hydroxylated α-cristobalite SiO2(101) with 4.9 single silanols per nm², reaction O-GaMe2* → O-Ga(CH2)* + CH4 (hydrogen transfer between ligands; following O-H* + GaMe3 → O-GaMe2* + CH4; the grafted Ga is bonded to one O and one OH of the surface), surface cell area 1.63 nm² by r2SCAN+rVV10 (remark: not checked against measurements; other bonds change too) -> reaction energy ΔE_r to the isolated products -0.30 eV, surface reaction energy excluding product desorption -0.45 eV, E_des (product) 0.14 eV
α-Al2O3 (R-3c), Te on O's site, charge 0 by DFT-r2SCAN (remark: such values missed their lab check) -> mean O 1s BE shift vs. defect-free bulk in the initial-state approximation (2 atoms 2.8 Å from the defect centre, lower-valued of 2 groups at this distance) -0.48 eV, initial-state O 1s core-level binding energy shift relative to the pristine crystal, averaged over 2 atoms at 2.8 Å from the defect center (higher value of 2 inequivalent site types at that distance) -0.15 eV, initial-state chemical shift of the oxygen 1s binding energy with respect to the defect-free host, averaged over 2 atoms 2.9 Å from the defect centre (3rd of 3 environments at that distance in descending order of value) -0.46 eV, initial-state chemical shift of the oxygen 1s binding energy with respect to the defect-free host, averaged over 2 atoms 2.9 Å from the defect centre (2nd of 3 environments at that distance in descending order of value) -0.04 eV, oxygen 1s initial-state chemical shift in binding energy, referenced to the perfect host and averaged over the 2 atoms in the highest-valued of 3 distinct sets located 2.9 Å from the centre of the defect 0.14 eV, initial-state O 1s BE shift vs. pristine bulk (one atom, 3.0 Å from defect center) 0.11 eV
monoclinic InGaZnO4 (P2/m, monoclinic), lithium incorporated on the zinc sublattice complexed with silicon incorporated on the gallium sublattice, Ga and Zn ordered in rows, charge +1, spin 1/2, about C1 symmetry, nucleus: Si with 4 O at 1.64 to 1.68 Å, part of the defect, 5.08 Å from the atom with the most spin by r2SCAN on HSE06 geometries -> ∫(ρ↑ − ρ↓) dV over the atom's Voronoi cell 0.000 electrons
wurtzite-type AlN with calcium substituted on 8.33% and zirconium on 8.33% of the cation sites, stress-free, Al40Ca4Zr4N48 SQS supercell, one configuration by DFT-r2SCAN -> longitudinal acoustic velocity along c (open circuit) 9.52 km/s
electron-impact cracking of IrOCl3 gas to IrCl3⁺ + O + 2e⁻ by ωB97M-V//ωB97X-D3(BJ) (remark: not checked against measurements; a ground state's spin is unsure) -> 0 K thermochemical limit for the reaction 13.24 eV
homogeneous gas reaction in which Rh(CH2CHCH2)3 and Si2H6 swap ligands to yield RhH(CH2CHCH2)2 and CH2CHCH2SiH2SiH3 by ωB97X-D3(BJ) -> length of the newly formed Rh–H bond in the first product 1.52 Å, BO_Mayer(Rh–H) of the new bond in product 1 0.86, Rh Hirshfeld charge (first product) 0.29 e, new Si–C bond length in the second product 1.89 Å, Si-C Mayer BO (bond formed, product 2) 1.04, q_Hirshfeld(Si) at the reaction site in the second product 0.23 e
antipolar Pbca phase of Hf0.5Zr0.5O2 with La and Ta substituted on 6.25% and 6.25% of the cation sites, respectively, stress-free, Hf14Zr14La2Ta2O64 SQS supercell, one configuration by r2SCAN+rVV10 -> mean net Bader charge of La 2.15 e, mean net Bader charge of Hf 2.73 e, mean net Bader charge of Zr 2.69 e, mean net Bader charge of Ta 3.04 e, mean net Bader charge of O -1.35 e
hydroxylated wurtzite ZnO(0001), OH_br density = 5.6 nm⁻² (br = bridging), reaction O-InMe2* + H2O → O-InMe(OH)* + CH4 (co-reactant's ligand exchange; following O-H* + InMe3 → O-InMe2* + CH4; the grafted In is bonded to one O and one OH of the surface), surface cell area 1.08 nm² by transition-state theory on r2SCAN+rVV10 (remark: this method missed its lab check on barriers; the polar slab has an unscreened field) -> base-10 logarithm of the per-site rate (s⁻¹, per free site) of barrier crossing from the gas at 1 Torr and 300 °C 2.5, base-10 logarithm of the per-site rate (s⁻¹, per free site) of barrier crossing from the gas at 1 Torr and 400 °C 2.3, lg(k/s⁻¹), adsorbed state → TS, at 100 °C -0.8, lg(k/s⁻¹), adsorbed state → TS, at 200 °C 2.0, lg(k/s⁻¹), adsorbed state → TS, at 300 °C 3.8, lg(k/s⁻¹), adsorbed state → TS, at 400 °C 5.0